Calculations on a Ga atom (bonded to 4 O at 1.80 to 1.91 Å) in glassy InGaZnO4 (defect-free, quenched sample 8) with r2SCAN with semicore states (remark: such values missed their lab check; a learned potential made the glass; the sign means little, as η is near 1) yield a C_Q(⁷¹Ga) of -17.1 MHz.